First-principles data

GaAs/Zn₀.₃₁₂₅Mg₀.₆₈₇₅S heterojunction, pseudomorphic on GaAs(110)
functional: HSE06 with spin–orbit coupling
remark: this method failed a lab check: barrier for electrons
conduction-band edge of Zn₀.₃₁₂₅Mg₀.₆₈₇₅S above that of GaAs: 0.312 eV

Sr0.5Pb0.5Sn0.5Ti0.5O3/KTa0.5Sb0.5O3 on Sr0.5Pb0.5Sn0.5Ti0.5O3(001)
functional: a dielectric-dependent hybrid with spin–orbit coupling
remark: this method failed a lab check: barrier for electrons
conduction-band edge of KTa₀.₅Sb₀.₅O₃ above that of Sr₀.₅Pb₀.₅Sn₀.₅Ti₀.₅O₃: -0.045 eV